MnVTe4 (P-6m2)
functional: rev-vdW-DF2
calculated density: 6.827 g/cm^3
average distance from each atom to its closest neighbor: 2.681 Å
unit cell dimension a: 3.614 Å
lattice constant c: 13.26 Å
average nearest-neighbor distance at the 6-coordinate Mn site: 2.655 Å